Computed values

Formula, Symmetry, Case, Functional, Remark, Result
a-GeO2, -, "reaction Ge-O + H2O → Ge-OH + H-O of one molecule with one Ge-O bond, pristine network before the molecule arrives, at one representative 1.76 Å bond from the attacked Ge in its GeO4 unit to the leaving O, which bridges 2 Ge at 126°", r2SCAN+rVV10, a learned potential made the glass, partial charge of the attacked germanium from Bader analysis 2.48 e; partial charge (Bader) on the leaving O -1.26 e
OH⁻ attack on Si(OH)3-Cl in water leading to Si–Cl cleavage, -, "3 additional explicit water molecules, 1 M etchant, direct pathway without adduct formation", r2SCAN-D4/SMD//B3LYP-D4, this method missed its lab check, "overall free-energy barrier ΔG‡ (25 °C, largest climb from the reactants or any earlier minimum) 42.6 kJ/mol; decadic logarithm of the Eyring–Polanyi rate per bond in s⁻¹ at 25 °C with etchant at 1 mol dm⁻³ 5.3"
gaseous AlH2(CH2CHCH2), -, 10 Pa in 100 Pa of N2, unimolecular rate theory on r2SCAN-D4//PBE0-D3(BJ), the same calculation in ωB97M-V missed its lab check on main-group rates, "log10 of the total unimolecular decomposition rate constant in s⁻¹ at 100 °C, one-step channels -6.2; log10 of the total unimolecular decomposition rate constant in s⁻¹ at 200 °C, one-step channels -1.7; log10 of the total unimolecular decomposition rate constant in s⁻¹ at 300 °C, one-step channels 1.0; log10 of the total unimolecular decomposition rate constant in s⁻¹ at 400 °C, one-step channels 2.7; T(k_tot = 0.01 s⁻¹) for one-step unimolecular decomposition 190 °C"
TiCl4 adsorbed on amorphous HfO2 with 6.7 F per nm², -, "coverage 0.84 per nm², intact", HSE06-D3//r2SCAN+rVV10, "not checked against measurements; one small patch, and a learned potential made the glass; the surface is metastable, as it has a lower form; a bond of the surface opens", adsorption energy (negative if bound) -1.57 eV
fluorosilicate glass (SiOF) with 7% F (modelled as Si36F8O68), -, "reaction Si-F + HBr → Si-Br + HF of one molecule with one Si-F bond, at one 1.58 Å bond picked as typical, with the attacked Si bonded to F at 1.58, O at 1.60, O at 1.62 and O at 1.62 Å, and the leaving F to 1 Si", r2SCAN+rVV10, not checked against measurements; the glass is a bond-switching model, reactant complex energy with respect to the isolated molecule and the empty glass -0.41 eV
(110)-oriented germanium with hydrogen surface termination outside the reaction site, -, "band of the rock of SiH2 bonded to C and Ge (mixed with the rock of CH3 bonded to Si; one mode per cell) at the reacting site after the step SiH3CH3(g) → SiH2CH3* + H* (at two bonded surface atoms (bare Ge and bare Ge)), A_cell = 1.4 nm²", r2SCAN+rVV10, the product may have lower forms, harmonic wavenumber 454 cm^-1; harmonic wavenumber after deuteration (H → D) 337 cm^-1
diamond cubic Si, -, "point defect Co_i, Δμi = 0 for all elements, relative to the elemental phases", DFT-HSE06, a lower state may be missing; a hybrid suits this metal reservoir poorly; not checked against measurements, formation energy (EF = Eg/2) 0.80 eV; favoured charge state with the Fermi energy at the middle of the band gap 1 e; E_form at the VBM (q = +1) 0.23 eV; E_form at the VBM (q = 0) 1.34 eV
"rearranged form of amorphous InGaZnO4 with OH, after replacing 6.9 OH per nm² by Br", -, "reaction OH(surface) + 1/2 Br2(g) → Br(surface) + 1/2 O2(g) + 1/2 H2(g), 1.16 nm² cell", HSE06//r2SCAN+rVV10, "not checked against measurements; a rebuilt layer, which a real surface needn't reach; one patch of a glass that a learned potential made", average reaction energy from zero to this coverage 1.58 eV
W(110) (clean surface), -, "reaction SiH2(NEt2)2 → SiH(NEt2)2* + H* (SiH2(NEt2)2 = bis(diethylamino)silane) at a full inhibitor layer of butanethiol (bound by BuSH → C4H9* + S* + ½ H2; 2.7 per nm²), slab cell with a surface area of 1.48 nm²", r2SCAN+rVV10, "the inhibitors move aside, over an unknown barrier", "qB(reacting W, TS) from Bader charge analysis 0.13 e; qB(reacting Si, TS) from Bader charge analysis 2.20 e; qB(reacting H, TS) from Bader charge analysis -0.48 e"
amorphous In-Ga oxide (In:Ga = 1:2), -, "O atom (neighbours Ga at 1.81 Å (which has 3 O), Ga at 2.04 Å (5 O), In at 2.19 Å (5 O); 2.83 Å from the defect) at an O vacancy (charge +1; the missing O was bonded to 4 Ga; nearest metals Ga at 1.9 Å, Ga at 2.3 Å, Ga at 2.3 Å, Ga at 2.4 Å and Ga at 3.2 Å)", HSE06 on r2SCAN geometries, a learned potential made the glass; this form is never the stable one in HSE06, s-orbital spin population in the atom's PAW sphere 0.003 electrons; l = 1 projected spin population in the atom's PAW augmentation sphere 0.064 electrons
"hydroxylated α-Al2O3(0001), with 15.3 bridging OH per nm²", -, "band of the bend of OH bonded to two Al (the 2nd highest in wavenumber of 3 such; one mode per cell) at the reacting site before the step O-H* + HfCl4 → O-HfCl3* + HCl, 1.4 nm² cell", DFT-PBEsol, "such values missed their lab check in r2SCAN+rVV10; less sure, as it couples to atoms that were held", harmonic wavenumber 782 cm^-1
zinc-blende GaAs, -, "point defect C_i, charge 0, spin 1, about Cs symmetry, nucleus: C with 1 As at 1.84 Å and 2 Ga at 1.97 Å, part of the defect and with the most spin", DFT-HSE06, -, ¹³C Fermi contact term a 42.8 MHz; axial component b of the carbon-13 hyperfine tensor (A∥ = a + 2b) 29.0 MHz; spin-up minus spin-down electron count in the atom's Voronoi cell 0.792 electrons; s-orbital spin population in the atom's PAW sphere 0.025 electrons; local p-channel spin population (PAW-sphere projection) 0.388 electrons
"hydroxylated ZnO (wurtzite) (0001), 5.6 bridging OH/nm^2", -, "reaction O-H* + AlCl3 → O-AlCl2* + HCl (first ligand exchange), lateral cell area of 1.08 nm²", rev-vdW-DF2//r2SCAN+rVV10, not checked against measurements; the polar slab has an unscreened field, "reaction energy ΔE, separated reactants → separated products -2.05 eV; ΔE_rxn from the separated reactants to the separated products, at the most favourable site found -2.06 eV; E_rxn with the gaseous product still adsorbed, relative to the separated reactants -2.51 eV; desorption energy of the gaseous product 0.45 eV"
AlMo3, "Pm-3n, no. 223", "(210) face, outer planes as cut: Mo/Al/Mo/AlMo4 at depths of 0.0/0.6/1.1/1.7 Å", optB88-vdW//rev-vdW-DF2, not checked against measurements, surface energy σ (at mid-range chemical potentials) 2.9 J/m2
bare Ru(0001), -, "tricarbonyl(trimethylenemethane)ruthenium adsorbed on a full inhibitor layer of acetic acid (bound by AcOH → C2H3O2* + ½ H2; 7.6 per nm²), 1.57 nm² cell", optB88-vdW//r2SCAN+rVV10, not checked against measurements, molecular adsorption energy (negative if bound) -0.48 eV
"HfO2:(Sc,F) in the polar Pca2₁ phase, 12.5% cation-site Sc and 6.25% anion-site F", -, "unstressed, a single quasi-random Hf28Sc4O60F4 supercell, uniform P reversal in which polar and spacer layers trade places", DFT-PBEsol, not checked against measurements; another path to the same state is lower, barrier height for polarization switching 108.2 meV per formula unit
Mn at the Ru(0001)/TiN(111) coincidence interface with Ti-terminated TiN, -, "1 solute per 1.01 nm², 16:13 surface unit cell match, twist angle 13.9°, TiN strain 0.3% and 0.3%", DFT-r2SCAN, "not checked against measurements; an idealized interface, with no sites tried inside the TiN", "E_seg,min (from a bulk Ru substitutional site, negative if bound) -0.12 eV"
pair of neutral Be and Ne atoms in vacuum, -, "pair energy minus the sum of the isolated-atom energies, lowest state found", scalar-relativistic MP2, not checked against measurements, E_int at R = 0.25 Å 639.0 eV; E_int at R = 0.3 Å 440.3 eV; E_int at R = 0.35 Å 323.0 eV; E_int at R = 0.4 Å 248.8 eV; E_int at R = 0.45 Å 192.3 eV; E_int at R = 0.5 Å 145.7 eV
VAl3, "I4/mmm, no. 139", "point defect Al_i, TiAl3 prototype, Pearson symbol tI8", RPBE, the same calculation in r2SCAN missed its lab check on diffusion in compounds, "Em in the basal plane 0.76 eV; Ea for diffusion in the a–b plane, formation energy included, stoichiometric material at 300 °C 5.45 eV"
a free-standing (110) film of 8 cation layers cut from cubic (Fm-3m) ZrO2, -, bare, r2SCAN+rVV10, "not checked against measurements; the film left that phase as it relaxed, and what it became depends on the search", "vertical distance from cation layer 1 to cation layer 2, counted from the surface and averaged over the upper and lower faces 1.272 angstrom; vertical distance from cation layer 2 to cation layer 3, counted from the surface and averaged over the upper and lower faces 2.317 angstrom; vertical distance from cation layer 3 to cation layer 4, counted from the surface and averaged over the upper and lower faces 1.519 angstrom; vertical distance from cation layer 4 to cation layer 5, counted from the surface and averaged over the upper and lower faces 2.086 angstrom"
the hcp Ru(0001) / D513 Pd2Al3(11-20) junction, -, "listed from the bottom up, matched at 12:2 surface cells, strained by up to 2.4%, close-packed rows parallel", DFT-r2SCAN, this method missed its lab check; an idealized interface, work of adhesion between the lower Ru and the upper Pd2Al3 3.56 J/m2
gaseous InCp, -, name: (cyclopentadienyl)indium, CCSD(T)//ωB97X-D3(BJ), not checked against measurements; more diffuse functions might bind the anion more; the ion is at best metastable, adiabatic EA with rearrangement of the anion -0.23 eV; VDE (rearranged anion) 0.15 eV
amorphous In-Zn mixed oxide with a molar In-to-Zn ratio of 1:5, -, "O atom (bonded to 1 In and 3 Zn at 1.94 to 2.13 Å), non-defective cell, melt-quench realization 2", HSE06 on r2SCAN geometries, such values missed their lab check; a learned potential made the glass, NQCC C_Q for ¹⁷O -1.29 MHz
polar orthorhombic (Pca21) ZrO2 with Ge on 6.25% of the cation sites and uncompensated vacancies on 3.12% of the O sites, -, "stress-free, one quasi-random Zr30Ge2O62 cell", DFT-PBEsol, not checked against measurements, calculated energy gap (counting any defect levels) 2.5 eV